DFT results

* Ge in P43212, Re substituting for Ge (site 1 of 2), 1 in 48: HSE06 net spin moment of the cell 1 μB, largest spin moment on one atom 0.817 μB
* akimotoite (magnesium metasilicate) in #148, substitutional Au impurity at the Si site (AuSi), with 12.5% gold: r²SCAN net spin moment of the cell 1 μB, largest spin moment on one atom 0.377 μB
* tetragonal spinel V2ZnO4, substitutional Au impurity at the vanadium site (Au_V), 1/8 substitution: HSE12 (remark: not the ground state) net spin moment of the cell 12 μB, largest spin moment on one atom 1.663 μB
* Te4O9 in R-3, Fe substituting for Te (6-fold site), 1 in 8: HLE17 net spin moment of the cell 4 μB, largest spin moment on one atom 2.760 μB
* Ba2ZnSi2O7 in C2/c, H substituting for O (site 4 of 4), 1 in 14: r2SCAN-L net spin moment of the cell 1 μB, largest spin moment on one atom 0.209 μB
* tusionite (MnB2SnO6), neutral vacant Sn site (VSn), 40 atoms/cell: PBEsol net spin moment of the cell 16 μB, largest spin moment on one atom 3.708 μB
* WNbTa2S8 in #187, substitutional Fe impurity at the W site (FeW), 1/4 substitution: HSE12 net spin moment of the cell 2.222 μB, largest spin moment on one atom 3.721 μB
* Ba2OTe in #129, substitutional Sb impurity at the Te site (SbTe), with 25% antimony: LAK net spin moment of the cell 1 μB, largest spin moment on one atom 0.269 μB
* Bi4Si3O12 in I-43d, Nb substituting for Bi, 1 in 8: r2SCAN+D3(BJ)-ATM net spin moment of the cell 2 μB, largest spin moment on one atom 0.910 μB
* K2UO4 (potassium uranate) in #139, substitutional vanadium impurity at the U site, 1/5 substitution: PBEsol+U net spin moment of the cell 1 μB, largest spin moment on one atom 0.132 μB
* TiSi2C3 in #8, neutral vacant C site (VC) (site 4 of 6), 48 atoms/cell: r²SCAN net spin moment of the cell 2 μB, largest spin moment on one atom 0.426 μB
* I (iodine) in #13, neutral H at an interstitial site (H_i), 32 atoms/cell: LDA net spin moment of the cell 0.940 μB, largest spin moment on one atom 0.135 μB
* SnNiF6 in #148, substitutional Pt impurity at the Sn site (PtSn), 1/4 substitution: HLE17 net spin moment of the cell 8 μB, largest spin moment on one atom 1.748 μB
* InBiSb2Te6, substitutional As impurity at the Te site (AsTe) (next to 1 In and 2 Sb) in a sheet, 1/12 substitution: r²SCAN (remark: doubtful) net spin moment of the cell 1 μB
* YCd2SbO6 in R3, Sn substituting for Sb, 1 in 4: r²SCAN net spin moment of the cell 1 μB, largest spin moment on one atom 0.122 μB
* chalcopyrite AgAlS2 in I-42d, Rh substituting for Ag, 1 in 10: PBEsol net spin moment of the cell 2 μB, largest spin moment on one atom 1.130 μB
* Al4ZnGeN6 in #8, neutral Zn antisite on the Al site (ZnAl) (site 2 of 2), 36 atoms/cell: WC (remark: doubtful: the moment doesn't fit the electron count, so bands are partly filled on this k-mesh) net spin moment of the cell 0.778 μB, largest spin moment on one atom 0.143 μB
* Li2HgBr4 in I-42m, neutral Hg-on-Li antisite, 35-atom cell: PBEsol (remark: doubtful: the moment doesn't fit the electron count, so bands are partly filled on this k-mesh) net spin moment of the cell 0.750 μB, largest spin moment on one atom 0.228 μB
* ZnO2 (zinc peroxide) in #205, substitutional In impurity at the Zn site (InZn), 1/16 substitution: PBEsol net spin moment of the cell 1 μB, largest spin moment on one atom 0.431 μB
* rhombohedral bismuth ferrite, substitutional Co impurity at the Fe site (CoFe), 1/6 substitution: r²SCAN net spin moment of the cell 1.004 μB, largest spin moment on one atom 3.954 μB
* La2W2O9 in P-1, Ba substituting for La (site 2 of 2), 1 in 4: r2SCAN+D3(BJ) net spin moment of the cell 1 μB, largest spin moment on one atom 0.528 μB
* Ca5Ge3O11 in #2, substitutional P impurity at the O site (PO) (site 4 of 11), 1/22 substitution: r²SCAN net spin moment of the cell 1 μB, largest spin moment on one atom 0.413 μB
* Ga4In4SSe7 in #8, neutral vacant In site (VIn) (site 2 of 4), 48 atoms/cell: r2SCAN+D3(BJ) (remark: doubtful) net spin moment of the cell 0.125 μB, largest spin moment on one atom 0.031 μB
* VMg2O4 in #227, substitutional Li impurity at the vanadium site (Li_V), with 12.5% lithium: HSE06 net spin moment of the cell 4 μB, largest spin moment on one atom 0.952 μB